| Formula | Symmetry | Case | Theory | Remark | Result |
|---|---|---|---|---|---|
| CuH2 | No. 136 | - | GGA-PBE | - | average volume per atom 8.7 A^3/atom |
| Au3AgCuIn | No. 187 | at 2.5 GPa | GGA-PBE | - | electronic density of states near the Fermi level (within about 0.2 eV) 0.281 states/eV per atom |
| Au2PbCO | No. 38 | - | LAK | doubtful: it includes the strain energy of another functional's geometry | formation energy 0.49 eV/atom |
| WReSe4 | No. 187 | - | GGA-PBEsol | - | electronic density of states near the Fermi level (within about 0.2 eV) 0.554 states/eV per atom; largest atomic spin magnetic moment 0.001 Bohr magnetons |
| HgPbSe2 | No. 156 | - | GGA-PBE | - | average volume per atom 35.4 A^3/atom |
| Ba2TiSnO6 | No. 225 | - | PW91 | - | calculated minimum vertical band gap 2.985 eV |
| ordered W0.75Mo0.25Te2 | No. 187 | -1.5% biaxial strain in the (0001) plane | rev-vdW-DF2 | - | hole effective mass m_h* harmonically averaged over directions 0.533 mₑ; E_strain 5.770 meV atom⁻¹; average in-plane normal stress (+ tensile, − compressive) -2.429 GPa |
| Co4InBi | No. 187 | - | r²SCAN | - | average volume per atom 14.9 A^3/atom |